DFT results

harmonic transition-state theory on RPBE//rev-vdW-DF2 gives the reaction Ni(CH2CHCH2)(Cp)* → Ni(CH2CHCH2)* + (Cp)* on Al/Ni-terminated NiAl(110) precovered with 12.8 Al per nm² (supercell area of 0.94 nm²) (remark: the surface itself rearranges; DFT didn't follow the whole path) a log10(k$_{rev}$/s⁻¹) at 300 °C, per site at unit coverages of -12.9.

DD-PBE0 on HSE06 geometries predicts that Co on Si's site in 4H-SiC in P63mc (4H polytype, charge -2, spin 3/2, on the hexagonal site of Si, about C3v symmetry, nucleus: C with 3 Si at 1.82 to 1.83 Å and 1 Co at 2.02 Å, 2.02 Å from the atom with the most spin, mean of 3 alike) has an A$_{iso}$(¹³C) of 0.21 MHz, a ¹³C anisotropic hyperfine parameter b (A∥ = a + 2b) of 2.31 MHz and a net spin within the atom's Voronoi cell of 0.071 electrons.

r2SCAN+rVV10//rev-vdW-DF2 gives adsorbed atomic B on Al-terminated RuAl(100) (remark: the same calculation in rev-vdW-DF2 missed its lab check) a formation energy w.r.t. BH$_3$(g) + H$_2$(g) of 0.92 eV.

HSE06 gives an oxygen divacancy (V$_{\mathrm{O}}$–V$_{\mathrm{O}}$) in ZnO (zinc oxide) (global-minimum configuration found for each charge state) (remark: the pair may not be bound; its two charges lie on unlike sites or axes; it may have changed its form; not checked against measurements) a (+2/0) charge transition level above the VBM at +2% biaxial strain in the (001) plane of 2.167 eV.

transition-state theory on rev-vdW-DF2//r2SCAN+rVV10 (no better than guessing on published processes) gives the initial uptake of bis(ethylcyclopentadienyl)ruthenium after the inhibitor butanethiol (100 Pa; a layer with a one-molecule gap in each cell wherever it stays) on wurtzite CoO(0001) with 5.7 bridging OH per nm² (a model of cobalt's native oxide) versus methylated amorphous SiO2 (a model of SiOCH), with 2.8 Si-CH3 and 1.4 OH per nm² (precursor partial pressure 10 Pa) (remark: this method missed its lab check on sticking probabilities; first steps on ideal surfaces, not a film's selectivity; one patch of a glass that a learned potential made; the limits are for a further step that takes 1 s or no time; the slab may have a lower form; this approach missed its lab check on selectivity; this method nearly closes the oxide's gap; uptake on SiOCH may be too high; uptake on oxidised Co may be too low) a lower limit of log10(uptake rate on oxidized Co / uptake rate on SiOCH) at 150 °C of -19.1 and an upper limit of the common logarithm of the ratio of the uptake rate on oxidized cobalt to that on SiOCH at 150 °C of -16.2.

LAK on r2SCAN geometries gives an O atom (bonded to 2 Ga and 2 Zn at 1.86 to 2.14 Å) in amorphous Ga-Zn oxide (Ga:Zn = 5:1) (defect-free, quenched sample 1) (remark: such values missed their lab check; a learned potential made the glass) a nuclear quadrupole coupling constant C_Q of ¹⁷O of -1.93 MHz.

ωB97M-V/C-PCM//B3LYP-D4 predicts that the aqueous oxidation of the Si-H bond of Si(SiH3)3-H (a cluster model of silicon) by H2O2 with H3O⁺ (3 further explicit waters, etchant at 1 mol/L, its parts already together, one-step oxidation) (remark: this method missed its lab check; probably too high, as this functional overestimates saddles with a long O-O bond) has a free energy of activation relative to isolated reactants at 25 °C for silicon–oxygen and hydrogen–oxygen bond formation with silicon–hydrogen and oxygen–oxygen bond cleavage and transfer of 2 H of 137.3 kJ mol⁻¹.

r²SCAN gives missing O atom near the interface of amorphous HfO$_2$ with amorphous InGa$_3$Zn$_2$O$_8$ (0.1 Å into the amorphous HfO2 from interface 2, total charge +1, reaction: H in the O vacancy → the vacancy + H on a nearby anion) (remark: one path at one site in one model; not checked against measurements) an E$_a$,fwd of 1.43 eV.